HSE06 gives the (1 0 0) face of InZnAg2 (I4/mmm) (film thickness 4.1 Å) a calculated band gap of 0.00 eV.